{"formula": "Cu2ZnSnTeSe3", "sg": "Cm", "xc": "r²SCAN+rVV10", "volumetric mass density [g/cm^3]": 5.83, "energy relative to competing phases [meV/atom]": 30, "E_coh [eV per atom]": 3.40, "electronic DOS g(E_F) [per eV per atom]": 0.01}
{"formula": "BC18O2F15", "sg": "P-1", "xc": "r²SCAN+rVV10", "volumetric mass density [g/cm^3]": 2.13, "energy relative to competing phases [meV/atom]": 392, "E_coh [eV per atom]": 5.46}
{"formula": "Hf2NbSi2", "sg": "P4/mbm", "xc": "r2SCAN meta-GGA", "volumetric mass density [g/cm^3]": 9.75, "energy relative to competing phases [meV/atom]": -30, "E_coh [eV per atom]": 6.56, "electronic DOS g(E_F) [per eV per atom]": 0.34}
{"formula": "Bi7AuGe8Te20", "sg": "Cm", "xc": "r²SCAN+rVV10", "volumetric mass density [g/cm^3]": 7.14, "energy relative to competing phases [meV/atom]": 55, "E_coh [eV per atom]": 3.02}
{"formula": "MnW7S16", "sg": "P-6m2", "xc": "HSE06+D3", "volumetric mass density [g/cm^3]": 7.61, "energy relative to competing phases [meV/atom]": 122}
{"formula": "PdSc7W12O48", "sg": "P1", "xc": "r2SCAN meta-GGA", "volumetric mass density [g/cm^3]": 4.56, "energy relative to competing phases [meV/atom]": 21, "E_coh [eV per atom]": 6.53}
{"formula": "MgZnSi2P4", "sg": "I-4", "xc": "r2SCAN meta-GGA", "volumetric mass density [g/cm^3]": 2.81, "energy relative to competing phases [meV/atom]": 16, "E_coh [eV per atom]": 3.71}
{"formula": "CoZn13", "sg": "C2/m", "xc": "r2SCAN meta-GGA", "volumetric mass density [g/cm^3]": 7.81, "energy relative to competing phases [meV/atom]": -11, "E_coh [eV per atom]": 1.75, "electronic DOS g(E_F) [per eV per atom]": 0.18}
{"formula": "Sr2Cr3As2O2", "sg": "I4/mmm", "xc": "r²SCAN+rVV10", "volumetric mass density [g/cm^3]": 5.67, "energy relative to competing phases [meV/atom]": -32, "E_coh [eV per atom]": 4.58, "electronic DOS g(E_F) [per eV per atom]": 0.36}
{"formula": "Cd30OTe24Se6", "sg": "Cm", "case": "no spin", "xc": "r²SCAN+rVV10", "volumetric mass density [g/cm^3]": 5.73, "E_coh [eV per atom]": 2.50}
{"formula": "PdCrO2", "sg": "R-3m", "xc": "r2SCAN meta-GGA", "volumetric mass density [g/cm^3]": 7.08, "energy relative to competing phases [meV/atom]": -24, "E_coh [eV per atom]": 5.01, "electronic DOS g(E_F) [per eV per atom]": 0.13}
{"formula": "Pt5ZnP", "sg": "P4/mmm", "xc": "r2SCAN meta-GGA", "volumetric mass density [g/cm^3]": 16.96, "energy relative to competing phases [meV/atom]": -44, "E_coh [eV per atom]": 5.20, "electronic DOS g(E_F) [per eV per atom]": 0.40}
{"formula": "beta-BiFeO3", "xc": "r²SCAN+U", "volumetric mass density [g/cm^3]": 8.64, "expt.": "BiFeO3 (R3c): density = 8.39 g/cm³ (polycrystal, X-ray)"}
{"formula": "argyrodite Cu7PS6", "sg": "P213", "xc": "r2SCAN meta-GGA", "volumetric mass density [g/cm^3]": 4.99, "energy relative to competing phases [meV/atom]": 46, "E_coh [eV per atom]": 3.72}
{"formula": "NaSr2Si3O8(OH)", "sg": "P-1", "xc": "r2SCAN meta-GGA", "volumetric mass density [g/cm^3]": 3.37, "energy relative to competing phases [meV/atom]": 16, "E_coh [eV per atom]": 5.80}
{"formula": "Au2TlBi2", "sg": "P4/nmm", "xc": "r²SCAN+rVV10", "volumetric mass density [g/cm^3]": 12.23, "energy relative to competing phases [meV/atom]": 80, "E_coh [eV per atom]": 2.95, "electronic DOS g(E_F) [per eV per atom]": 0.43}
{"formula": "spinel Cu2GeO4", "xc": "r²SCAN+U", "volumetric mass density [g/cm^3]": 5.88, "energy relative to competing phases [meV/atom]": 16}
{"formula": "LiHg3", "sg": "P63/mmc", "xc": "r2SCAN meta-GGA", "volumetric mass density [g/cm^3]": 11.76, "energy relative to competing phases [meV/atom]": 7, "E_coh [eV per atom]": 0.95, "electronic DOS g(E_F) [per eV per atom]": 0.27}
{"formula": "Th3Si2S", "sg": "Immm", "xc": "r2SCAN meta-GGA", "volumetric mass density [g/cm^3]": 8.21, "energy relative to competing phases [meV/atom]": -6, "E_coh [eV per atom]": 6.24, "electronic DOS g(E_F) [per eV per atom]": 0.54}
{"formula": "NaNb2O4", "sg": "Pbcm", "xc": "r2SCAN meta-GGA", "volumetric mass density [g/cm^3]": 5.02, "energy relative to competing phases [meV/atom]": 74, "E_coh [eV per atom]": 6.18, "electronic DOS g(E_F) [per eV per atom]": 0.11}
{"formula": "NiGe(BO3)2", "sg": "R-3", "xc": "r²SCAN+U", "volumetric mass density [g/cm^3]": 4.82, "energy relative to competing phases [meV/atom]": -12}
{"formula": "CaSc5Pd6", "sg": "P4/mmm", "xc": "r2SCAN meta-GGA", "volumetric mass density [g/cm^3]": 6.76, "energy relative to competing phases [meV/atom]": 1, "E_coh [eV per atom]": 4.78, "electronic DOS g(E_F) [per eV per atom]": 0.55}
{"formula": "TaNb2B4", "sg": "Immm", "xc": "r2SCAN meta-GGA", "volumetric mass density [g/cm^3]": 9.35, "energy relative to competing phases [meV/atom]": 16, "E_coh [eV per atom]": 7.31, "electronic DOS g(E_F) [per eV per atom]": 0.27}
{"formula": "Sr23PdNb4O32", "sg": "Cm", "xc": "r2SCAN meta-GGA", "volumetric mass density [g/cm^3]": 4.79, "energy relative to competing phases [meV/atom]": 51, "E_coh [eV per atom]": 5.66}
{"formula": "Sr16AgCo7Te8O48", "sg": "P-1", "xc": "r²SCAN+U", "volumetric mass density [g/cm^3]": 6.04, "energy relative to competing phases [meV/atom]": 11}
{"formula": "La3GaTe2", "sg": "Fddd", "xc": "r²SCAN+rVV10", "volumetric mass density [g/cm^3]": 6.19, "energy relative to competing phases [meV/atom]": 33, "E_coh [eV per atom]": 4.91, "electronic DOS g(E_F) [per eV per atom]": 0.35}
{"formula": "Bi3S4", "sg": "R-3m", "xc": "r²SCAN+rVV10", "volumetric mass density [g/cm^3]": 6.84, "energy relative to competing phases [meV/atom]": 113, "E_coh [eV per atom]": 3.17, "electronic DOS g(E_F) [per eV per atom]": 0.32}
{"formula": "GdMgTl2", "sg": "P4/mmm", "xc": "r2SCAN meta-GGA", "volumetric mass density [g/cm^3]": 9.68, "energy relative to competing phases [meV/atom]": -13, "E_coh [eV per atom]": 2.80, "electronic DOS g(E_F) [per eV per atom]": 0.35}
{"formula": "Ta2Ni3S8", "sg": "Pbam", "xc": "r2SCAN meta-GGA", "volumetric mass density [g/cm^3]": 5.37, "energy relative to competing phases [meV/atom]": -33, "E_coh [eV per atom]": 4.99}
{"formula": "Dy2Co2Ga", "sg": "Immm", "xc": "r2SCAN meta-GGA", "volumetric mass density [g/cm^3]": 9.19, "energy relative to competing phases [meV/atom]": 37, "electronic DOS g(E_F) [per eV per atom]": 0.42}
{"formula": "Gd3CdAlS7", "sg": "P63", "xc": "r2SCAN meta-GGA", "volumetric mass density [g/cm^3]": 5.32, "energy relative to competing phases [meV/atom]": 46, "E_coh [eV per atom]": 4.96}
{"formula": "CuV2O6", "sg": "P-1", "xc": "r²SCAN+U", "volumetric mass density [g/cm^3]": 3.92}